First-principles data

| Compound | Space group | System | Theory | Remark | Result |
|---|---|---|---|---|---|
| gadolinium- and fluorine-doped TiO2 anatase (1 Gd in place of titanium and 1 F in place of oxygen in 16 formula units) | - | lowest-energy config. found, stress σ = 0, s.g. P1, ideal anatase axes a ≤ b | DFT (LDA) | the same calculation in PBEsol on the r2SCAN+rVV10 structure missed its lab check; functionals give different space groups | a-axis high-frequency permittivity ε∞ 6.33; high-frequency relative permittivity ε∞ in the b direction 6.57; optical dielectric constant along the c axis 5.97 |
| wurtzite GaN | #186 | rhenium atom occupying a gallium lattice site, charge +1, spin 1/2, about Cs symmetry, nucleus: Ga with 4 N at 1.93 to 1.98 Å, 3.28 Å from the atom with the most spin, mean of 2 alike | DFT-HSE06 | - | ⁶⁹Ga quadrupole coupling constant 11.6 MHz; quadrupole asymmetry parameter 0.24; Voronoi atomic spin population ρ 0.007 electrons; local s-channel spin population (PAW-sphere projection) 0.003 electrons; local p-channel spin population (PAW-sphere projection) 0.005 electrons |
| gaseous Co(cod) | - | name: (1,5-cyclooctadiene)cobalt | ωB97M-V//ωB97X-D3(BJ) | not checked against measurements; spin-contaminated | adiabatic ionization potential 5.12 eV |
| ZnTe (F-43m) with Al on 3.12% of the Zn sites (5.6×10²⁰ cm⁻³) | - | periodic array of neutral dopants, at the undoped r2SCAN+rVV10 lattice, no spin-orbit coupling | LAK on r²SCAN geometries | the same calculation in HSE06 missed its lab check; the sampled k-points may miss some valleys | Fermi energy referenced to the VBM 2.598 eV; optical band gap widening 0.509 eV; electron optical effective mass 0.260 m0; intraband plasma frequency 1.72 eV |
| Pt(CH3)2(CO)2 + HI → PtH(CH3)2I(CO)2 (gas phase, oxidative addition) | - | - | ωB97M-V//ωB97X-D3(BJ) | this method missed its lab check on activation energies | activation enthalpy ΔH‡ at 298 K for the singlet pathway from isolated reactants 79.2 kJ/mol |
| iridium interstitial in amorphous TiSi2O6 | - | defect charge 0, ensemble average over cells | DFT-r2SCAN | a learned potential made the glass | Bader charge of Ir in the initial-state minimum before the hop 0.10 e; total magnetization at the starting point of the migration path 1 μ_B; distance between Ir and the closest neighboring atom in the initial configuration for migration 1.89 Å; initial-state strain energy of the glass matrix for migration 4.12 eV |
| hydroxylated monoclinic HfO2(001), with 7.6 bridging OH per nm², then modified (OH replaced by F: 5.7 per nm²) | - | recoil ejection of Hf from the surface, 0 K, 1.06 nm² cell, one trajectory: Hf kicked outward along the normal with 21.52 eV, 4 Hf-O and 2 Hf-F bonds to the surface, 1.16 Å below the topmost atom | r²SCAN molecular dynamics | may be off, as the trajectory didn't conserve energy well | HfF2O desorption angle, measured from the normal as it comes clear 16 °; E∥ of HfF2O as it clears the surface 0.31 eV; internal kinetic energy of HfF2O at the moment of escape 2.55 eV; slab kinetic energy as HfF2O clears the surface 2.52 eV; largest substrate-atom displacement u_max at the instant the emitted HfF2O gets clear 3.97 Å |
| SiH3N(CH3)2* → SiH2N(CH3)2* + H* step on Si-terminated CoSi2(111) at a 1,4-diisopropyl-1,4-diazabutadiene (iPr-dad) precoverage of 0.7 nm⁻² | - | 1.49 nm² cell, iPr-dad: 1,4-diisopropyl-1,4-diazabutadiene | optB88-vdW//rev-vdW-DF2 | the same calculation in rev-vdW-DF2 missed its lab check on clean surfaces' barriers; any barrier to entering the layer is left out; the saddle is mainly another motion than the bond's breaking | Ea,app (from the gas-phase reactant) -0.47 eV |
| amorphous gallium zinc oxide with an atomic Ga:Zn ratio of 2:1 | - | Ga atom (bonded to 4 O; to 5 O without the defect; 2.36 Å from the defect) at an O vacancy (charge +2; the missing O was bonded to 3 Ga and 1 Zn; nearest metals Ga at 2.4 Å, Ga at 2.4 Å, Ga at 2.5 Å, Zn at 2.7 Å and Zn at 3.0 Å) | DFT-r2SCAN | such values missed their lab check; a learned potential made the glass; includes a lasting rearrangement of the glass | ⁷¹Ga quadrupole coupling constant (C_Q) -17.2 MHz; η (EFG) 0.81 |
| Si3Ge (space group P-4m2) in which Te replaces 3.12% of the Ge atoms (3.8×10²⁰ cm⁻³) | - | ordered alloy, neutral dopants in a periodic supercell, undoped r2SCAN lattice parameters, without SOC | LAK on r²SCAN geometries | not checked against measurements | energy of the conduction valley at 0.33 of the way from Γ to Z relative to the band edge in the undoped host 0.156 eV; Δ(E_valley − E_CBM) on doping for the conduction valley at fraction 0.33 from Γ toward Z 0.171 eV |
| a Ge dangling bond (backed by three Ge) with added H near the interface of SiO2 on Ge(001) | - | 1.0 Å into the Ge from interface 2 | DFT-HSE06 | one site in one model; a lower structure may be missing; not checked against measurements | hydrogen binding energy (positive when bound, relative to the free atom) for a charge-conserving reaction at q = 0 3.09 eV; E_bind (isolated H atom reference, EF = E_VBM(Ge), > 0 if bound) 3.02 eV; dissociation energy to release a free H atom with the Fermi level at midgap of Ge (positive if bound) 2.69 eV; binding energy referenced to a single H atom in vacuum (n-type limit with EF at the Ge CBM, positive for exothermic binding) 2.36 eV |
| Si (Fd-3m) with O on 1.56% of the Si sites (7.7×10²⁰ cm⁻³) | - | periodic array of neutral dopants, at the undoped r2SCAN lattice, site symmetry mm2, no spin-orbit coupling | LAK on r²SCAN geometries | not checked against measurements | M_rms·V_cell for dopant scattering of electrons (q = 0.58 Å⁻¹, states 0.04 eV from Ec) 22 eV Å³ |
| *CH3CH2I → *CH2CH2I + *H on CO*-precovered Ir(111), 7.8 CO* nm⁻² | - | surface cell area 1.03 nm² | r²SCAN+rVV10//rev-vdW-DF2 | the same calculation in rev-vdW-DF2 missed its lab check on clean surfaces' barriers; the barrier may be too high, as the path starts above the reactants' lowest state; the layer rearranges into a higher form than its reference, and a lower one may exist | Ea,app (from the gas-phase reactant) 0.52 eV; change in transition-state energy from the clean surface, with both energies relative to the gas 1.71 eV |
| 5-atom Au nanocluster on β-Si3N4(10-10) whose surface holds 4.5 NH2 and 4.5 NH per nm² | - | lowest-energy structure found, unreacted with the surface | rev-vdW-DF2 | the same calculation in r2SCAN+rVV10 missed its lab check | energy per metal atom referenced to the bulk phase of the metal 0.99 eV; Eb/n relative to isolated gas-phase atoms (positive = bound) 2.38 eV; ΔE of fission into supported clusters of size 3 and 2 0.19 eV |
| TiBr4 adsorbed on Al-terminated γ-TiAl(110) precovered with 3.7 CH3CH(CH2)CH3 per nm² | - | surface cell area 1.37 nm² | optB88-vdW//rev-vdW-DF2 | the same calculation in rev-vdW-DF2 missed its lab check on clean surfaces; the surface itself rearranges; the program warned about an electronic state; an adsorbed state may be short-lived; may include a further rebuilding of the surface; it binds differently on the clean surface | change in E_ads with respect to the pristine surface (positive = less strongly bound) 1.80 eV |
| the reaction Ni(tmeda)Cl2* → Ni(tmeda)Cl* + Cl* on Al/Ni-terminated NiAl(110) precovered with 7.3 CH3 per nm² | - | 1.64 nm² cell, tmeda: tetramethylethylenediamine | harmonic transition-state theory on optB88-vdW//rev-vdW-DF2 | the same calculation in rev-vdW-DF2 missed its lab check on clean surfaces' barriers; only an estimate, as no saddle converged; may be too fast, as any rise to the separated fragments isn't counted | log10(k1/s⁻¹), forward step, T = 200 °C 5.7; log10(k1/s⁻¹), forward step, T = 300 °C 6.9; log10(k1/s⁻¹), forward step, T = 400 °C 7.8 |
| ZrSiO4 | I41/amd | Al on Si's site next to interstitial H, in its lowest form at each charge | DFT-HSE06 | the supercell may bias an open shell's anisotropy; not checked against measurements | formation energy relative to the unstrained crystal at -1.5% hydrostatic volume strain, charge +1, Fermi energy at the valence band edge 129 meV; formation energy relative to the unstrained crystal at +1.5% hydrostatic volume strain, charge +1, Fermi energy at the valence band edge -127 meV; E_form(ε_biax = -2%) − E_form(ε_biax = 0), (001) plane, q = +1, EF = EV 150 meV; E_form(ε_biax = +2%) − E_form(ε_biax = 0), (001) plane, q = +1, EF = EV -105 meV; ΔE_form (-1% strain, uniaxial stress ∥ [100], q = +1, EF at VBM, most stable orientation) 31 meV; ΔE_form (+1% strain, uniaxial stress ∥ [100], q = +1, EF at VBM, most stable orientation) -32 meV |
| amorphous 3:2:1 indium-gallium-zinc oxide | - | In atom (bonded to 5 O; to 6 O without the defect; 3.60 Å from the defect) at interstitial H (charge -1; as a hydroxyl; nearest metals Ga at 2.4 Å, Ga at 2.5 Å, In at 2.6 Å, In at 2.9 Å and Ga at 3.3 Å) | DFT-r2SCAN | such values missed their lab check, which had only other elements; a learned potential made the glass; metals trap two of the electrons, and in HSE06 such forms are almost never as stable as charge +1 | quadrupole coupling constant C_Q of ¹¹⁵In -164 MHz; η (EFG) 0.83 |
| indium interstitial in amorphous Zr2Al2O7 | - | total cell charge 0, mean over cells of the lowest-energy site | DFT-r2SCAN | a learned potential made the glass; charge or spin leaves the guest in some cells | QTAIM charge of In 0.92 e; total magnetisation 1 μ_B |
| OH⁻-induced Si–Si cleavage of Si(SiH3)(OH)2-SiH3 in water (cluster model for Si) | - | 6 additional explicit H₂O, etchant at 1 mol L⁻¹, associative reaction path | B3LYP-D4/C-PCM | this method missed its lab check | Gibbs free energy increase at 25 °C between the two points that define the ωB97M-V barrier 63.9 kJ/mol |
| single In adatom at a close-packed step of Ni(100) | - | - | r²SCAN+rVV10 | - | energy at the lower step edge relative to the terrace -0.370 eV |
| an intermediate of the gas-phase ligand exchange VCl4 + Al(N(CH3)2)3 → V(N(CH3)2)Cl3 + Al(N(CH3)2)2Cl | - | doublet, with both the old and the new bonds, off the path | ωB97X-D3(BJ) | - | S_rel (298 K, 1 bar, separated reactants as zero) -184.6 J/(mol K); net charge of the first reactant fragment from Hirshfeld population analysis -0.13 e; net unpaired spin population on the atoms from the first reactant 1.03 |
| pristine Si(100) in the p(2×2) asymmetric-dimer structure | - | one impact of a neutral 25 eV C atom, perpendicular incidence, nominal impact point 0.1 Å from the topmost Si, incidence axis 0.10 Å from Si in the top layer and 1.82 Å from Si 1.4 Å below that layer, Ts = 0 K, depth zero at the host's topmost atom and increasing into the bulk | r²SCAN molecular dynamics | one trajectory, not a mean | nearest-neighbor distance of the projectile at t = 0.4 fs 3.52 Å; nearest-neighbor distance of the projectile at t = 3.6 fs 2.89 Å; nearest-neighbor distance of the projectile at t = 6.6 fs 2.25 Å; nearest-neighbor distance of the projectile at t = 9.6 fs 1.62 Å; nearest-neighbor distance of the projectile at t = 13.2 fs 1.09 Å; nearest-neighbor distance of the projectile at t = 15.1 fs 1.24 Å |
| V_Ga-H complex near the interface of Si3N4 on polar Al0.25Ga0.75N faces | - | 3.2 Å from interface 1 on the Al0.25Ga0.75N side, metal-face Al0.25Ga0.75N(0001) in contact with Si3N4 | DFT-r2SCAN | one site in one model; the defect moves or rebonds away from this site; includes a wider rearrangement of the stack; the same calculation in HSE06 missed its lab check | thermodynamic charge-state transition energy (+4/0) from the valence band top of Al0.25Ga0.75N 0.06 eV |
| InAl3P4 | P-43m | Pd on In's site, an ordered alloy | DD-RSH-CAM | - | free-to-bound emission linewidth at room temperature (electron capture in charge state 0) 0.27 eV |
| amorphous 2:3:1 indium-gallium-zinc oxide | - | O atom (bonded to 2 In and 1 Ga; 2.92 Å from the defect) at an O vacancy holding one H (charge -1; as H on metal; the missing O was bonded to 1 In, 2 Ga and 1 Zn; nearest metals In at 1.6 Å, Ga at 2.0 Å, Ga at 2.1 Å, Zn at 2.7 Å and Ga at 3.5 Å) | DFT-r2SCAN | not checked against measurements; a learned potential made the glass; it may ionize in a larger cell; metals trap two of the electrons, and in HSE06 such forms are almost never as stable as charge +1; without the cell's charged background, about 0.2 eV higher per unit of positive charge; with the core hole its sign may differ | initial-state chemical shift of the O 1s binding energy from its mean in the defect-free film -0.59 eV; O 1s binding energy shift in the initial-state approximation, relative to the same atom without the defect -0.13 eV |
| reactant complex of the gas-phase protolysis Al(CH3CH(CH3)O)(CH3)(NH2) + NH3 → Al(CH3CH(CH3)O)(NH2)2 + CH4 | - | spin singlet | ωB97X-D3(BJ) | - | r(H–C) for the bond made in the reaction 3.12 Å; Mayer bond order of the H–C bond formed in the reaction 0.00 |
| amorphous 4:1:1 indium-gallium-zinc oxide | - | O atom (bonded to 4 In; 2.71 Å from the defect) at an O vacancy (charge +2; the missing O was bonded to 4 In; nearest metals In at 2.2 Å, In at 2.5 Å, In at 2.5 Å, In at 2.6 Å and In at 3.1 Å) | DFT-r2SCAN | such values missed their lab check; a learned potential made the glass | ¹⁷O NMR quadrupolar coupling parameter C_Q 3.06 MHz; η (EFG) 0.24 |
| clean Rh(111) | - | band of the symmetric C-H stretch of CH3 bonded to C (the higher in wavenumber of 2 such; one mode per cell) at the reacting site after the step ZnEt2 → ZnEt* + Et*, cell area 1.0 nm² | DFT-PBEsol | such values missed their lab check in r2SCAN+rVV10; the product may have lower forms | vibrational frequency in the harmonic approximation 2926 cm⁻¹ |
| C | #227 | beryllium–vacancy defect pair (Be_C–V_C), charge +1, spin 1/2, about Cs symmetry, nucleus: C with 3 C at 1.51 to 1.53 Å and 1 Be at 1.95 Å, 2.67 Å from the atom with the most spin, mean of 2 alike | DFT-HSE06 | may not be the lowest state of this charge | isotropic ¹³C hyperfine coupling constant 25.2 MHz; ¹³C anisotropic hyperfine parameter b (A∥ = a + 2b) 6.14 MHz; Voronoi atomic spin population ρ 0.054 electrons; local s-channel spin population (PAW-sphere projection) 0.004 electrons; local p-channel spin population (PAW-sphere projection) 0.031 electrons |
| the aqueous cleavage of the Si-O bond of SiF3-OSi(OH)3 (a cluster model of SiO2) by F⁻ | - | 2 further explicit waters, etchant at 1 mol/L, associative path | r²SCAN-D4/SMD//B3LYP-D4 | this method missed its lab check | Δ‡G at 25 °C (greatest increase from the reactants or any preceding local minimum) 38.4 kJ/mol; common logarithm of the transition-state theory (TST) rate per bond per second in 1 molar etchant at 25 °C 6.1 |
| ClF3 on unpassivated, bare Al(111) | - | coverage 0.91 per nm², reacted: split into Cl (on Al) and 3 × F (on Al), 3 Cl-F bonds opened | r²SCAN+rVV10 | - | shortest adsorbate–surface Cl–Al distance 2.34 Å; shortest adsorbate–surface F–Al distance 1.65 Å |